Calculated properties

| crystal | system | functional | remark | nuclear quadrupole coupling constant C_Q of ¹⁷O [MHz] |
|---|---|---|---|---|
| amorphous InGaZnO$_{4}$ quenched at 270 K/ps | O atom (bonded to 1 In, 1 Ga and 1 Zn at 1.84 to 2.08 Å), quenched structure 6, no defects | LAK on r2SCAN geometries | such values missed their lab check; a learned potential made the glass | 4.10 |